compound	system	functional	electric dipole moment at an internuclear distance of 0.35 Å [D]	electric dipole moment at an internuclear distance of 0.4 Å [D]	electric dipole moment at an internuclear distance of 0.45 Å [D]	electric dipole moment at an internuclear distance of 0.5 Å [D]	electric dipole moment at an internuclear distance of 0.6 Å [D]	electric dipole moment at an internuclear distance of 0.7 Å [D]
Y + Hf system (two neutral atoms in free space)	lowest electronic state found, positive when Hf carries the partial positive charge	scalar-relativistic r2SCAN	-2.23	-0.03	2.82	-0.54	-1.79	-1.73